Compound & Symmetry & Case & Functional & Remark & Result & measured \\
\hline
Fe2CoPd2Ni3 & C2/m & -0.8% biaxial strain in the (010) plane & SevenNet-0 (machine-learned potential) & - & mean atomic volume 12.0 Å³/atom & - \\
L12 AuPd₃ & Pm-3m, #221 & - & PBE & doubtful & avg. Fermi velocity vF 2.462 10⁵ m/s & - \\
fcc Cu & - & - & revPBE & - & near-Fermi-level density of states (DOS, window half-width ≈ 0.2 eV) 0.298 states/eV per atom; avg. Fermi velocity vF 10.89 10⁵ m/s; unscreened plasma energy averaged over polarisation directions 9.078 eV; ρ0λ averaged over transport directions 6.541 10⁻¹⁶ Ω m² & plasma energy 8.9 eV \\
Mg₂AsCl & P3m1, #156 & -1.2% biaxial strain in the (0001) plane & PBE & - & calculated minimum direct band gap 1.191 eV & - \\
TiTaN₂ & Imm2, #44 & - & MACE-MPA-0 (machine-learned potential) & - & mean atomic volume 10.3 Å³/atom & - \\
Mg2Cd2SSeTe2 & Pmm2 & +1% biaxial strain in the (001) plane, other dimensions held & r2SCAN & - & average nearest-neighbor distance 2.630 Å; minimum first-shell distance around Mg 2.522 Å; longest Mg bond length in the first coordination shell 2.793 Å & - \\
CoOs & Pm-3m, #221 & - & LDA & - & calculated band gap Eg 0.00 eV & - \\
C15 Pt₂Ca & Fd-3m, #227 & - & PBEsol & - & Poisson's ratio (Voigt–Reuss–Hill average) 0.307; polycrystalline longitudinal elastic wave velocity vl 4.321 km/s; transverse sound velocity vt of the polycrystalline aggregate 2.281 km/s; θD^el 288.0 K & - \\
HfSiC2 & R3m & - & PET-OMat-S (machine-learned potential) & without LO-TO splitting & highest-frequency Γ mode without LO–TO splitting 762 1/cm & - \\
Si₄C₃Ge & P6₃mc, #186 & - & PET-OMat-S (machine-learned potential) & - & mean atomic volume 12.8 Å³/atom & - \\
pyrite PtP₂ & - & - & r2SCAN & - & B0 193 GPa & - \\
InSbSe2Te & R3m & - & PBEsol+D3(BJ) & - & calculated band gap Eg 0.00 eV & - \\